First-principles data

When the Sn_Bi defect in bismuth triselenide (Bi₂Se₃) in R3̄c, No. 167 (1 of 12 replaced) is calculated with TM (remark: doubtful: the moment doesn't fit the electron count, so bands are partly filled on this k-mesh), the calculated widest DOS gap near the Fermi level EF is 0.247 eV and the calculated ε(lowest unoccupied) − ε(highest occupied) is 0.000 eV. As measured, undoped Bi2Se3 (tetradymite, R-3m) has a band gap of 0.27 eV (298 K).
We ran HISS+SOC on the neutral Se_Pb defect in Cs₂SrPb₂Se₄ in C2/m, No. 12 (calculated in a cell of 27 atoms) and found that its calculated widest DOS gap near the Fermi level EF is 1.851 eV and its calculated ε(lowest unoccupied) − ε(highest occupied) is 1.851 eV.